compound	symmetry	functional	crystallographic density D_x [g/cc]	formation energy ΔE_cp relative to the most competing phases [meV atom⁻¹]	cohesive energy of the solid [eV/atom]	experimental value
SnO	P31c	r2SCAN+rVV10	5.92	129	4.49	SnO (P4/nmm): density = 6.45 g/cm³ (given as specific gravity), cohesive energy = 4.338 eV per atom (atomisation enthalpy at 298 K)